* TaW3N4 in P-6m2, (11-20) surface, 4.3 Å film: PBEsol DOS near EF (about ±0.2 eV) 0.648 states/eV per atom
* SbGaS2Te(010) surface in Cc, #9, 18.6 Å film: HSE06 theoretical band gap 1.53 eV